{"compound": "(11-20) ordered In0.5Ga0.5N surface", "space_group": "P3m1, trigonal", "system": "8.3 Å film", "method": "PBEsol", "electron affinity [eV]": 4.58}
{"compound": "WMo2VS8", "space_group": "Cm, monoclinic", "method": "PBE+D3(BJ)", "mean distance from S to its 3 nearest neighbours [Å]": 2.384}
{"compound": "ordered Na0.5Li0.5GaS2", "space_group": "I-4, tetragonal", "method": "PET-MAD-S 1.6 (machine-learned potential)", "remark": "doubtful: the cell and its end members may not have kept one structure", "energy of mixing from NaGaS2 and LiGaS2 in the I-42d structure [meV/atom]": 20.10}
{"compound": "(11-20) calcium nitride chloride surface", "space_group": "R-3m, rhombohedral", "system": "9.0 Å film", "method": "PBEsol", "surface energy [J/m²]": 1.05}
{"compound": "ordered SrSe0.25S0.75", "space_group": "Pm-3m, cubic", "method": "PBE", "formation energy [eV per atom]": -2.12}
{"compound": "PtAl", "system": "(110)-oriented film, about 13 Å thick, with Ge for the outermost Al", "method": "PBE", "work function [eV]": 4.61}
{"compound": "Ta5NbC3", "space_group": "Cm", "method": "r2SCAN", "formation energy [eV per atom]": -0.66}
{"compound": "In2SiGeO7", "space_group": "Imma, orthorhombic", "method": "PBE", "mean distance from Si to its 6 nearest neighbours [Å]": 1.812}
{"compound": "tetrataenite (FeNi)", "system": "(110) facet, 8.7 Å film", "method": "AM05", "density of states within about 0.2 eV of the Fermi level [states/eV per atom]": 0.876, "spin polarisation near the Fermi level [%]": -56.40, "largest spin moment on one atom [μB]": 2.925}
{"compound": "SnSb2Se2Te2", "space_group": "R3m, rhombohedral", "method": "SevenNet-l3i5+D3(BJ) (machine-learned potential)", "formation energy [eV per atom]": -0.26}
{"compound": "(11-20) BAlNP surface", "space_group": "R3m, rhombohedral", "system": "6.3 Å film", "method": "WC", "remark": "doubtful: it includes the strain energy of another functional's geometry", "surface energy [J/m²]": 1.62}
{"compound": "NbS2Cl2", "space_group": "C2/m, monoclinic", "system": "ultrathin sheet, 1 layer", "method": "rev-vdW-DF2", "cleavage energy [J/m²]": 0.27}
{"compound": "ordered Hf0.5Ti0.5Se2", "system": "antimony-on-hafnium substitution in a sheet, 1 in 6", "method": "PET-OMAD-S (machine-learned potential)", "substitution energy [eV]": 3.65}
{"compound": "rutile ruthenium dioxide", "system": "antimony-on-ruthenium substitution, 1 in 8", "method": "revPBE", "remark": "doubtful: it includes the strain energy of another functional's geometry", "substitution energy [eV]": 0.47}
{"compound": "β-gallium oxide", "method": "HSE06@PBE", "calculated smallest direct gap [eV]": 4.291, "measured": "smallest direct gap 4.9 eV (β, ARPES)"}
{"compound": "Ge7Si", "space_group": "C2/m", "method": "optB88-vdW", "calculated gap between filled and empty levels [eV]": 0.166}